Relaxed structures from a DFT study of SiH3N(CH3)2 adsorbed on Si-terminated CoSi2(111) precovered with 1.3 iPr-amd per nm²

They can include metastable forms and reference structures, such as a clean host or a free molecule. Learned potentials proposed many of the starting structures, and made any amorphous part.

A slab (C18Co48H43N5Si97), relaxed in rev-vdW-DF2 with the first 72 atoms held:
211
Lattice="13.1029 0 0 -6.5515 11.3475 0 0 0 30" pbc="T T F"
Si 4.368 0 6
Si 10.919 0 6
Si 1.092 1.891 6
Si 7.643 1.891 6
Si -2.184 3.783 6
Si 4.368 3.783 6
Si 1.092 5.674 6
Si 7.643 5.674 6
Si -2.184 7.565 6
Si 4.368 7.565 6
Si -5.46 9.456 6
Si 1.092 9.456 6
Co 2.184 0 6.772
Co 8.735 0 6.772
Co -1.092 1.891 6.772
Co 5.46 1.891 6.772
Co 2.184 3.783 6.772
Co 8.735 3.783 6.772
Co -1.092 5.674 6.772
Co 5.459 5.674 6.772
Co -4.368 7.565 6.772
Co 2.184 7.565 6.772
Co -1.092 9.456 6.772
Co 5.459 9.456 6.772
Si 0 0 7.544
Si 6.551 0 7.544
Si 3.276 1.891 7.544
Si 9.827 1.891 7.544
Si 0 3.783 7.544
Si 6.551 3.783 7.544
Si -3.276 5.674 7.544
Si 3.276 5.674 7.544
Si 0 7.565 7.544
Si 6.551 7.565 7.544
Si -3.276 9.456 7.544
Si 3.276 9.456 7.544
Si 2.184 0 9.088
Si 8.735 0 9.088
Si -1.092 1.891 9.088
Si 5.46 1.891 9.088
Si 2.184 3.783 9.088
Si 8.735 3.783 9.088
Si -1.092 5.674 9.088
Si 5.459 5.674 9.088
Si -4.368 7.565 9.088
Si 2.184 7.565 9.088
Si -1.092 9.456 9.088
Si 5.459 9.456 9.088
Co 0 0 9.861
Co 6.551 0 9.861
Co 3.276 1.891 9.861
Co 9.827 1.891 9.861
Co 0 3.783 9.861
Co 6.551 3.783 9.861
Co -3.276 5.674 9.861
Co 3.276 5.674 9.861
Co 0 7.565 9.861
Co 6.551 7.565 9.861
Co -3.276 9.456 9.861
Co 3.276 9.456 9.861
Si 4.368 0 10.633
Si 10.919 0 10.633
Si 1.092 1.891 10.633
Si 7.643 1.891 10.633
Si -2.184 3.783 10.633
Si 4.368 3.783 10.633
Si 1.092 5.674 10.633
Si 7.643 5.674 10.633
Si -2.184 7.565 10.633
Si 4.368 7.565 10.633
Si -5.46 9.456 10.633
Si 1.092 9.456 10.633
Si 6.553 0.017 12.185
Si 3.277 1.879 12.185
Si 9.831 1.898 12.184
Si -0.015 3.776 12.185
Si 6.55 3.783 12.181
Si -3.266 5.687 12.186
Si 3.273 5.664 12.182
Si 6.559 7.547 12.184
Si -0.003 7.562 12.179
Si -3.269 9.472 12.187
Si 3.255 9.45 12.181
Si 6.551 11.34 12.177
Co 1.088 1.885 12.929
Co 7.653 1.914 12.949
Co 4.369 3.77 12.929
Co 1.084 5.667 12.923
Co 4.367 7.562 12.92
Co 7.645 9.45 12.925
Co 4.364 11.34 12.918
Co 4.383 0.008 12.967
Co 10.906 3.791 12.958
Co 7.66 5.654 12.967
Co -2.175 7.59 12.952
Co 1.062 9.459 12.962
Si 8.732 0.003 13.679
Si 12.008 1.882 13.699
Si 2.181 3.773 13.702
Si -1.091 5.686 13.719
Si 5.46 5.665 13.687
Si -4.365 7.565 13.699
Si 2.176 7.559 13.679
Si 5.459 9.451 13.688
Si -4.371 11.342 13.708
Si 5.473 1.905 13.75
Si 8.748 3.784 13.792
Si -1.102 9.477 13.788
Si 1.088 1.877 15.245
Si 4.362 3.77 15.24
Si 1.088 5.65 15.23
Si 4.356 7.553 15.221
Si 7.622 9.446 15.229
Si 4.368 11.315 15.217
Si 4.381 0.044 15.279
Si 7.657 1.946 15.25
Si -2.168 3.793 15.264
Si 7.642 5.618 15.284
Si -2.151 7.611 15.252
Si 1.04 9.429 15.273
Co 12.015 1.864 15.996
Co 2.178 3.764 16.008
Co -1.082 5.692 16.033
Co 5.44 5.664 15.97
Co 2.17 7.536 15.961
Co 8.736 7.511 15.995
Co 5.453 9.453 16.007
Co -4.379 11.345 16.008
Co 2.14 11.316 15.963
Co 5.491 1.929 16.088
Co 8.753 3.754 16.191
Co -1.13 9.484 16.179
Si 9.848 1.773 16.565
Si 3.272 5.656 16.631
Si 6.542 7.56 16.616
Si -3.38 9.418 16.587
Si 3.265 9.436 16.606
Si 6.596 0.078 16.736
Si 3.27 1.9 16.693
Si 0.008 3.776 16.661
Si -3.203 5.732 16.72
Si 6.545 3.827 16.844
Si -0.013 7.558 16.757
Si 6.544 11.329 16.777
N 9.214 4.592 18.038
N -0.583 10.247 18.061
H 10.828 3.305 18.228
H -2.441 11.145 18.289
N 0.341 8.148 18.54
N 6.942 4.615 18.602
H 10.419 0.115 18.693
C 8.131 5.128 18.789
C 0.328 9.437 18.794
H 1.359 1.539 18.929
C 10.165 3.823 18.942
H 0.627 6.17 18.922
H 2.927 7.33 18.92
H 7.313 9.284 18.86
N 6.555 11.261 18.903
H 4.948 4.364 19.01
H -4.569 10.573 18.989
C -1.659 10.796 18.987
H -0.35 1.994 19.123
H 8.747 2.174 19.139
H 5.312 6.859 19.108
H 5.86 1.377 19.178
H -1.608 5.501 19.233
H -2.582 8.839 19.29
C -5.558 10.25 19.336
C 0.408 1.252 19.408
C 0.836 7.103 19.478
H 7.783 7.106 19.527
Si 4.912 10.786 19.5
C 5.813 4.78 19.56
H -3.632 6.599 19.572
H 4.837 9.305 19.568
H 1.301 11.161 19.604
C 8.446 6.257 19.735
H 2.241 9.657 19.712
C 5.312 0.664 19.811
C 9.414 2.785 19.769
C -2.025 4.672 19.821
C 2.322 7.097 19.806
C 1.234 10.086 19.8
C -2.232 9.701 19.881
C 5.443 6.201 19.979
H -1.178 4.046 20.147
H 2.571 6.075 20.125
H 4.401 1.178 20.161
H 10.137 2.118 20.26
H -5.56 10.144 20.437
H 0.53 1.231 20.505
H 6.389 2.908 20.539
H 4.492 6.143 20.518
H -3.078 10.103 20.454
H 8.814 3.261 20.56
H -1.062 7.118 20.578
H 2.586 7.78 20.627
H -1.489 9.352 20.611
H 5.911 0.404 20.697
H -2.518 5.056 20.727
H 6.167 6.645 20.672
C 6.066 3.92 20.804
H 8.326 5.971 20.794
C 0.015 7.089 20.771
H 0.893 9.937 20.84
H 4.881 11.308 20.911
H 0.242 6.164 21.322
H 5.135 3.846 21.387
H 0.28 7.934 21.425
H 6.831 4.374 21.453

A slab (C18Co48H43N5Si97), relaxed in rev-vdW-DF2 with the first 72 atoms held:
211
Lattice="13.1029 0 0 -6.5515 11.3475 0 0 0 30" pbc="T T F"
Si 4.368 0 6
Si 10.919 0 6
Si 1.092 1.891 6
Si 7.643 1.891 6
Si -2.184 3.783 6
Si 4.368 3.783 6
Si 1.092 5.674 6
Si 7.643 5.674 6
Si -2.184 7.565 6
Si 4.368 7.565 6
Si -5.46 9.456 6
Si 1.092 9.456 6
Co 2.184 0 6.772
Co 8.735 0 6.772
Co -1.092 1.891 6.772
Co 5.46 1.891 6.772
Co 2.184 3.783 6.772
Co 8.735 3.783 6.772
Co -1.092 5.674 6.772
Co 5.459 5.674 6.772
Co -4.368 7.565 6.772
Co 2.184 7.565 6.772
Co -1.092 9.456 6.772
Co 5.459 9.456 6.772
Si 0 0 7.544
Si 6.551 0 7.544
Si 3.276 1.891 7.544
Si 9.827 1.891 7.544
Si 0 3.783 7.544
Si 6.551 3.783 7.544
Si -3.276 5.674 7.544
Si 3.276 5.674 7.544
Si 0 7.565 7.544
Si 6.551 7.565 7.544
Si -3.276 9.456 7.544
Si 3.276 9.456 7.544
Si 2.184 0 9.088
Si 8.735 0 9.088
Si -1.092 1.891 9.088
Si 5.46 1.891 9.088
Si 2.184 3.783 9.088
Si 8.735 3.783 9.088
Si -1.092 5.674 9.088
Si 5.459 5.674 9.088
Si -4.368 7.565 9.088
Si 2.184 7.565 9.088
Si -1.092 9.456 9.088
Si 5.459 9.456 9.088
Co 0 0 9.861
Co 6.551 0 9.861
Co 3.276 1.891 9.861
Co 9.827 1.891 9.861
Co 0 3.783 9.861
Co 6.551 3.783 9.861
Co -3.276 5.674 9.861
Co 3.276 5.674 9.861
Co 0 7.565 9.861
Co 6.551 7.565 9.861
Co -3.276 9.456 9.861
Co 3.276 9.456 9.861
Si 4.368 0 10.633
Si 10.919 0 10.633
Si 1.092 1.891 10.633
Si 7.643 1.891 10.633
Si -2.184 3.783 10.633
Si 4.368 3.783 10.633
Si 1.092 5.674 10.633
Si 7.643 5.674 10.633
Si -2.184 7.565 10.633
Si 4.368 7.565 10.633
Si -5.46 9.456 10.633
Si 1.092 9.456 10.633
Si -0.006 0.011 12.179
Si 3.298 1.895 12.192
Si 9.827 1.895 12.181
Si 0 3.783 12.182
Si 6.549 3.788 12.182
Si -3.278 5.682 12.187
Si 3.29 5.671 12.181
Si 0 7.567 12.181
Si 6.549 7.562 12.181
Si 3.264 9.44 12.193
Si -3.27 9.462 12.182
Si -0.003 11.337 12.181
Co 10.909 0 12.932
Co 1.099 1.899 12.932
Co 7.636 1.89 12.919
Co -2.184 3.787 12.931
Co 1.102 5.676 12.921
Co 7.635 5.677 12.946
Co -2.179 7.576 12.943
Co -5.463 9.465 12.911
Co 4.387 3.796 12.977
Co 4.379 7.549 12.955
Co 1.072 9.446 12.97
Co -2.171 11.334 12.96
Si 2.183 0.007 13.688
Si -1.091 1.89 13.71
Si 5.465 1.884 13.722
Si 2.196 3.785 13.697
Si 8.732 3.78 13.703
Si -1.084 5.677 13.698
Si -4.371 7.575 13.689
Si 2.192 7.555 13.714
Si 5.455 9.463 13.69
Si 2.173 11.341 13.689
Si 5.469 5.679 13.788
Si -1.099 9.452 13.785
Si 10.897 0.019 15.248
Si 1.086 1.91 15.247
Si 7.656 1.87 15.212
Si 10.925 3.769 15.239
Si 1.111 5.646 15.214
Si 7.657 5.656 15.243
Si -2.176 7.543 15.238
Si -5.481 9.494 15.197
Si 4.402 3.805 15.297
Si 4.385 7.549 15.273
Si 1.054 9.436 15.288
Si -2.17 11.332 15.281
Co 2.165 0.022 15.985
Co 5.471 1.882 16.032
Co 12.014 1.875 16.025
Co 2.201 3.795 15.99
Co 8.719 3.768 16.015
Co -1.069 5.681 16.005
Co 2.199 7.544 16.022
Co -4.368 7.563 15.983
Co 5.447 9.494 15.994
Co 2.149 11.341 15.976
Co 5.524 5.704 16.174
Co -1.143 9.407 16.172
Si -3.263 5.652 16.624
Si 6.582 7.69 16.598
Si -3.382 9.482 16.585
Si 3.267 9.457 16.633
Si 3.274 1.887 16.667
Si 9.822 1.885 16.665
Si 6.572 3.692 16.733
Si 0.005 3.78 16.652
Si 3.301 5.698 16.738
Si 0.085 7.503 16.712
Si -0.037 11.343 16.744
Si -6.542 11.339 16.78
N 5.938 4.895 18.075
N -0.632 8.625 18.078
H 7.728 5.927 18.169
H -2.38 7.525 18.161
N 3.656 5.241 18.546
H 10.556 0.034 18.556
N 0.094 10.818 18.559
H 7.501 9.296 18.833
H 1.393 1.517 18.928
H 6.637 1.464 18.943
C 4.785 4.641 18.854
C 7.056 5.491 18.928
H 1.807 6.013 18.892
C -1.669 7.886 18.924
C 0.113 9.534 18.863
N -6.469 11.231 18.902
H -0.327 1.955 19.136
H 1.62 3.528 19.092
H -0.52 6.03 19.064
H -4.462 10.65 19.055
H 8.138 3.603 19.157
H 5.896 7.311 19.247
H 8.979 0.894 19.286
H -2.655 9.773 19.345
C -5.446 10.259 19.342
C 0.448 1.226 19.412
C 2.526 5.431 19.501
Si 4.985 10.744 19.456
C 6.862 0.567 19.551
H 4.905 9.265 19.569
H 4.198 2.788 19.673
C 7.909 4.509 19.737
C -1.186 6.647 19.684
H 2.03 9.222 19.685
C 6.544 6.622 19.811
C 4.869 3.62 19.945
H 8.877 4.997 19.942
H -2.069 6.023 19.903
C -2.419 8.829 19.854
H 5.88 3.222 20.017
C 1.799 4.173 19.96
H 0.887 7.914 20.022
C 0.982 8.996 19.956
C 8.267 0.758 20.108
H 4.793 0.45 20.23
H 7.404 7.197 20.191
H -3.365 8.354 20.159
H 3.426 7.248 20.304
H 0.822 4.462 20.377
H -5.486 10.119 20.439
H 0.58 1.204 20.507
H -0.708 6.886 20.647
C 5.806 0.477 20.657
H 8.278 1.673 20.719
H 2.341 3.612 20.734
H 7.466 4.244 20.709
H 5.985 6.246 20.683
C 2.975 6.314 20.667
H 2.049 11.278 20.749
H -1.846 9.053 20.767
H 4.881 11.312 20.845
H 4.561 3.997 20.931
H 0.786 9.439 20.943
H 5.888 1.355 21.312
H 3.704 5.806 21.314
H 2.104 6.56 21.294
H -0.611 10.935 21.287

A slab (C18Co48H43N5Si97), relaxed in rev-vdW-DF2 with the first 72 atoms held:
211
Lattice="13.1029 0 0 -6.5515 11.3475 0 0 0 30" pbc="T T F"
Si 4.368 0 6
Si 10.919 0 6
Si 1.092 1.891 6
Si 7.643 1.891 6
Si -2.184 3.783 6
Si 4.368 3.783 6
Si 1.092 5.674 6
Si 7.643 5.674 6
Si -2.184 7.565 6
Si 4.368 7.565 6
Si -5.46 9.456 6
Si 1.092 9.456 6
Co 2.184 0 6.772
Co 8.735 0 6.772
Co -1.092 1.891 6.772
Co 5.46 1.891 6.772
Co 2.184 3.783 6.772
Co 8.735 3.783 6.772
Co -1.092 5.674 6.772
Co 5.459 5.674 6.772
Co -4.368 7.565 6.772
Co 2.184 7.565 6.772
Co -1.092 9.456 6.772
Co 5.459 9.456 6.772
Si 0 0 7.544
Si 6.551 0 7.544
Si 3.276 1.891 7.544
Si 9.827 1.891 7.544
Si 0 3.783 7.544
Si 6.551 3.783 7.544
Si -3.276 5.674 7.544
Si 3.276 5.674 7.544
Si 0 7.565 7.544
Si 6.551 7.565 7.544
Si -3.276 9.456 7.544
Si 3.276 9.456 7.544
Si 2.184 0 9.088
Si 8.735 0 9.088
Si -1.092 1.891 9.088
Si 5.46 1.891 9.088
Si 2.184 3.783 9.088
Si 8.735 3.783 9.088
Si -1.092 5.674 9.088
Si 5.459 5.674 9.088
Si -4.368 7.565 9.088
Si 2.184 7.565 9.088
Si -1.092 9.456 9.088
Si 5.459 9.456 9.088
Co 0 0 9.861
Co 6.551 0 9.861
Co 3.276 1.891 9.861
Co 9.827 1.891 9.861
Co 0 3.783 9.861
Co 6.551 3.783 9.861
Co -3.276 5.674 9.861
Co 3.276 5.674 9.861
Co 0 7.565 9.861
Co 6.551 7.565 9.861
Co -3.276 9.456 9.861
Co 3.276 9.456 9.861
Si 4.368 0 10.633
Si 10.919 0 10.633
Si 1.092 1.891 10.633
Si 7.643 1.891 10.633
Si -2.184 3.783 10.633
Si 4.368 3.783 10.633
Si 1.092 5.674 10.633
Si 7.643 5.674 10.633
Si -2.184 7.565 10.633
Si 4.368 7.565 10.633
Si -5.46 9.456 10.633
Si 1.092 9.456 10.633
Si -0.003 0.01 12.178
Si 3.264 1.913 12.188
Si 9.831 1.894 12.185
Si -0.01 3.782 12.181
Si 6.542 3.791 12.178
Si 3.282 5.681 12.181
Si 9.813 5.66 12.192
Si 0.002 7.564 12.181
Si 6.548 7.559 12.183
Si -3.273 9.448 12.179
Si 3.295 9.46 12.189
Si 0.004 11.341 12.18
Co 4.366 0 12.919
Co 7.641 1.896 12.918
Co 1.095 5.672 12.922
Co -2.181 7.551 12.928
Co 1.105 9.449 12.931
Co 7.639 9.459 12.918
Co 10.929 0.018 12.956
Co 1.069 1.904 12.971
Co 4.368 3.811 12.971
Co 10.916 3.772 12.958
Co 7.622 5.673 12.959
Co 4.379 7.563 12.957
Si 2.18 0.008 13.666
Si 5.452 1.897 13.663
Si 2.18 3.79 13.722
Si 8.721 3.779 13.718
Si -1.09 5.661 13.716
Si -4.363 7.561 13.693
Si 2.196 7.558 13.719
Si -1.087 9.447 13.698
Si 5.468 9.47 13.718
Si 2.186 11.345 13.694
Si 12.001 1.897 13.793
Si 5.459 5.685 13.797
Si 7.627 1.865 15.212
Si 1.08 5.691 15.206
Si -2.152 7.537 15.238
Si 1.1 9.412 15.241
Si -5.431 9.454 15.21
Si -2.168 11.315 15.221
Si 10.921 0.013 15.27
Si 1.057 1.89 15.284
Si 4.378 3.811 15.287
Si 10.901 3.781 15.268
Si 7.625 5.677 15.276
Si 4.374 7.577 15.263
Co 5.464 1.868 15.937
Co -4.357 11.329 15.941
Co 2.178 3.778 16.038
Co 8.693 3.775 16.025
Co -1.081 5.634 16.034
Co 2.213 7.527 16.038
Co -4.331 7.554 15.993
Co -1.076 9.424 16.006
Co 5.481 9.48 16.025
Co 2.17 11.31 15.992
Co 11.965 1.895 16.182
Co 5.468 5.72 16.192
Si 3.286 1.871 16.598
Si 9.706 1.863 16.611
Si 6.638 7.654 16.615
Si -3.257 9.453 16.645
Si 0.06 3.827 16.748
Si 6.533 3.767 16.718
Si 9.823 5.664 16.684
Si 0.021 7.536 16.696
Si 3.28 9.455 16.679
Si -6.54 11.341 16.72
Si -0.009 11.327 16.651
Si 3.207 5.628 16.758
N -0.594 2.624 18.063
N 4.587 5.633 18.105
H 4.579 7.695 18.203
H 10.686 3.586 18.256
N 0.412 0.54 18.486
N 5.897 3.716 18.498
H 7.333 2.278 18.689
H -5.604 9.929 18.74
C 0.302 1.809 18.8
C 4.909 4.494 18.874
C -1.675 3.196 18.974
C 4.565 6.895 18.962
H 4.976 1.22 19.071
H -2.113 7.834 19.135
H -3.488 11.341 19.058
H 10.506 1.222 19.178
H 6.736 6.813 19.175
H -0.649 5.102 19.299
H 2.394 6.867 19.264
C 6.56 2.691 19.364
C -5.581 10.829 19.383
H 2.172 2.149 19.735
C 5.715 1.501 19.834
C 10.774 2.091 19.798
H 1.066 3.532 19.8
C 5.842 7.017 19.786
C 3.309 7.152 19.806
H -0.478 7.719 19.83
C 1.126 2.444 19.878
C -1.273 4.383 19.852
H 3.074 4.585 19.945
C -4.14 10.987 19.869
H 6.385 0.639 19.971
H 9.018 6.585 20.037
C -1.491 8.138 19.989
H 3.243 8.239 19.98
H -1.395 9.242 19.96
C 4.094 4.221 20.103
H 7.962 4.167 20.136
H -2.194 4.916 20.131
H 5.923 8.042 20.169
H -3.778 9.994 20.175
H 5.531 10.414 20.168
H 9.855 2.483 20.253
H 4.06 3.152 20.317
C 7.278 3.394 20.516
C 6.547 10.61 20.541
H 11.43 1.752 20.615
H 2.503 0.303 20.741
H 5.853 6.339 20.654
H 5.211 1.679 20.796
H -0.773 4.089 20.787
H 3.33 6.66 20.789
H 0.818 2.139 20.892
H 4.501 4.73 20.991
H 7.86 2.655 21.085
H 6.883 9.751 21.139
H -0.041 0.135 21.211
H 6.57 3.863 21.216
N -2.053 7.657 21.242
Si -3.667 7.082 21.379
H 8.423 8.102 21.835
H -0.225 7.606 22.291
H 9.39 5.988 22.403
C -1.257 7.987 22.407
H -1.187 9.082 22.574
H -1.685 7.533 23.314

A slab (C18Co48H43N5Si97), relaxed in rev-vdW-DF2 with the first 72 atoms held:
211
Lattice="13.1029 0 0 -6.5515 11.3475 0 0 0 30" pbc="T T F"
Si 4.368 0 6
Si 10.919 0 6
Si 1.092 1.891 6
Si 7.643 1.891 6
Si -2.184 3.783 6
Si 4.368 3.783 6
Si 1.092 5.674 6
Si 7.643 5.674 6
Si -2.184 7.565 6
Si 4.368 7.565 6
Si -5.46 9.456 6
Si 1.092 9.456 6
Co 2.184 0 6.772
Co 8.735 0 6.772
Co -1.092 1.891 6.772
Co 5.46 1.891 6.772
Co 2.184 3.783 6.772
Co 8.735 3.783 6.772
Co -1.092 5.674 6.772
Co 5.459 5.674 6.772
Co -4.368 7.565 6.772
Co 2.184 7.565 6.772
Co -1.092 9.456 6.772
Co 5.459 9.456 6.772
Si 0 0 7.544
Si 6.551 0 7.544
Si 3.276 1.891 7.544
Si 9.827 1.891 7.544
Si 0 3.783 7.544
Si 6.551 3.783 7.544
Si -3.276 5.674 7.544
Si 3.276 5.674 7.544
Si 0 7.565 7.544
Si 6.551 7.565 7.544
Si -3.276 9.456 7.544
Si 3.276 9.456 7.544
Si 2.184 0 9.088
Si 8.735 0 9.088
Si -1.092 1.891 9.088
Si 5.46 1.891 9.088
Si 2.184 3.783 9.088
Si 8.735 3.783 9.088
Si -1.092 5.674 9.088
Si 5.459 5.674 9.088
Si -4.368 7.565 9.088
Si 2.184 7.565 9.088
Si -1.092 9.456 9.088
Si 5.459 9.456 9.088
Co 0 0 9.861
Co 6.551 0 9.861
Co 3.276 1.891 9.861
Co 9.827 1.891 9.861
Co 0 3.783 9.861
Co 6.551 3.783 9.861
Co -3.276 5.674 9.861
Co 3.276 5.674 9.861
Co 0 7.565 9.861
Co 6.551 7.565 9.861
Co -3.276 9.456 9.861
Co 3.276 9.456 9.861
Si 4.368 0 10.633
Si 10.919 0 10.633
Si 1.092 1.891 10.633
Si 7.643 1.891 10.633
Si -2.184 3.783 10.633
Si 4.368 3.783 10.633
Si 1.092 5.674 10.633
Si 7.643 5.674 10.633
Si -2.184 7.565 10.633
Si 4.368 7.565 10.633
Si -5.46 9.456 10.633
Si 1.092 9.456 10.633
Si -0.003 0.011 12.178
Si 3.263 1.912 12.188
Si 9.832 1.894 12.185
Si -0.008 3.782 12.182
Si 6.541 3.791 12.177
Si 3.281 5.681 12.181
Si 9.815 5.66 12.191
Si 0.003 7.563 12.181
Si 6.548 7.56 12.183
Si -3.272 9.448 12.179
Si 3.295 9.461 12.189
Si 0.004 11.34 12.18
Co 4.366 0 12.919
Co 7.641 1.896 12.917
Co 1.096 5.672 12.924
Co -2.179 7.551 12.928
Co 1.105 9.449 12.932
Co 7.64 9.46 12.917
Co 10.929 0.019 12.956
Co 1.07 1.905 12.972
Co 4.366 3.81 12.97
Co 10.918 3.773 12.957
Co 7.624 5.673 12.956
Co 4.378 7.563 12.956
Si 2.181 0.009 13.668
Si 5.452 1.897 13.662
Si 2.181 3.791 13.727
Si 8.722 3.779 13.714
Si -1.089 5.661 13.718
Si -4.363 7.562 13.69
Si 2.195 7.558 13.722
Si -1.087 9.447 13.698
Si 5.468 9.47 13.715
Si 2.186 11.344 13.693
Si 12.002 1.898 13.793
Si 5.46 5.685 13.793
Si 7.627 1.864 15.211
Si 1.081 5.691 15.209
Si -2.15 7.537 15.238
Si 1.1 9.412 15.242
Si -5.428 9.456 15.209
Si -2.168 11.315 15.222
Si 10.922 0.013 15.269
Si 1.059 1.893 15.287
Si 4.377 3.811 15.286
Si 10.903 3.783 15.266
Si 7.628 5.675 15.271
Si 4.372 7.576 15.263
Co 5.464 1.869 15.936
Co -4.356 11.329 15.944
Co 2.18 3.782 16.046
Co 8.696 3.774 16.02
Co -1.08 5.634 16.038
Co 2.211 7.528 16.043
Co -4.33 7.555 15.988
Co -1.076 9.425 16.006
Co 5.482 9.481 16.021
Co 2.171 11.309 15.992
Co 11.965 1.897 16.181
Co 5.47 5.718 16.182
Si 3.286 1.871 16.603
Si 9.706 1.862 16.605
Si 6.639 7.653 16.602
Si -0.008 11.328 16.648
Si 6.538 3.768 16.71
Si 9.823 5.665 16.681
Si 0.017 7.536 16.7
Si -3.255 9.451 16.651
Si 3.283 9.454 16.682
Si -6.54 11.344 16.716
Si 0.061 3.826 16.757
Si 3.209 5.635 16.766
N -0.607 2.623 18.07
N 4.599 5.632 18.093
H 10.665 3.575 18.244
H 4.65 7.695 18.21
N 0.394 0.535 18.488
N 5.903 3.715 18.489
H 7.345 2.283 18.686
H -5.629 9.921 18.723
C 0.277 1.8 18.814
C 4.907 4.482 18.857
H 4.992 1.209 19.045
C -1.7 3.193 18.969
C 4.626 6.887 18.959
H -3.513 11.33 19.078
H 10.495 1.212 19.172
H 6.8 6.729 19.152
H -0.68 5.101 19.295
H 2.462 6.921 19.286
C 6.564 2.69 19.355
C -5.608 10.812 19.377
H -1.216 7.951 19.655
H 0.256 8.959 19.68
C 5.719 1.499 19.816
H 2.12 2.108 19.818
C 10.749 2.087 19.792
H 1.037 3.511 19.837
C -1.313 4.389 19.846
C 5.917 6.958 19.771
C 3.391 7.165 19.824
C 1.075 2.422 19.919
H 3.06 4.587 19.907
H -1.351 9.708 19.866
C -4.17 10.958 19.876
H 6.397 0.645 19.967
H 3.362 8.249 20.025
C 4.07 4.197 20.068
H -2.241 4.926 20.107
C -0.749 8.829 20.136
H 5.501 10.372 20.146
H 9.821 2.471 20.234
H 7.953 4.166 20.156
H 6.035 7.977 20.161
H -3.812 9.957 20.16
H 4.01 3.123 20.251
C 7.267 3.387 20.52
C 6.512 10.579 20.527
H 11.397 1.755 20.619
H 5.909 6.273 20.633
H 2.469 0.253 20.764
H 5.205 1.676 20.772
H -0.824 4.099 20.787
H 3.407 6.65 20.795
H 0.725 2.126 20.921
H 4.477 4.671 20.976
H 7.842 2.643 21.09
H 6.853 9.721 21.125
H 13.014 0.1 21.2
H 6.548 3.846 21.215
H -0.4 6.57 21.519
N -0.698 8.653 21.584
H 1.11 7.506 21.676
C 0.045 7.467 21.984
H -1.904 10.884 22.228
Si -0.744 10.03 22.619
H 0.479 10.913 22.578
H 0.007 7.339 23.075
H -0.894 9.54 24.021
